Zr4CuN2 (space group Cmcm)
functional: r2SCAN
spectral reflectance R(λ) at 450 nm: 45 %
spectral reflectance R(λ) at 550 nm: 51 %
spectral reflectance R(λ) at 633 nm: 51 %
spectral reflectance R(λ) at 650 nm: 51 %

LaPd2Pt3 (space group P6/mmm)
functional: r2SCAN
spectral reflectance R(λ) at 450 nm: 58 %
spectral reflectance R(λ) at 550 nm: 62 %
spectral reflectance R(λ) at 633 nm: 63 %
spectral reflectance R(λ) at 650 nm: 63 %

SrRh3Al2 (space group P6/mmm)
functional: r2SCAN
spectral reflectance R(λ) at 450 nm: 52 %
spectral reflectance R(λ) at 550 nm: 60 %
spectral reflectance R(λ) at 633 nm: 62 %
spectral reflectance R(λ) at 650 nm: 64 %

Hf2Ni3Ag (space group P4mm)
functional: r2SCAN
spectral reflectance R(λ) at 450 nm: 47 %
spectral reflectance R(λ) at 550 nm: 41 %
spectral reflectance R(λ) at 633 nm: 41 %
spectral reflectance R(λ) at 650 nm: 41 %

Hf2MnZn (space group P4/mmm)
functional: r2SCAN
spectral reflectance R(λ) at 450 nm: 47 %
spectral reflectance R(λ) at 550 nm: 50 %
spectral reflectance R(λ) at 633 nm: 53 %
spectral reflectance R(λ) at 650 nm: 54 %

Ag3InGa3 (space group P63/mmc)
functional: r2SCAN
spectral reflectance R(λ) at 450 nm: 80 %
spectral reflectance R(λ) at 550 nm: 84 %
spectral reflectance R(λ) at 633 nm: 84 %
spectral reflectance R(λ) at 650 nm: 84 %

YZn3 (space group Cmcm)
functional: r2SCAN
spectral reflectance R(λ) at 450 nm: 53 %
spectral reflectance R(λ) at 550 nm: 54 %
spectral reflectance R(λ) at 633 nm: 55 %
spectral reflectance R(λ) at 650 nm: 56 %

LaHfPd2 (space group R-3m)
functional: r2SCAN
spectral reflectance R(λ) at 450 nm: 43 %
spectral reflectance R(λ) at 550 nm: 51 %
spectral reflectance R(λ) at 633 nm: 58 %
spectral reflectance R(λ) at 650 nm: 58 %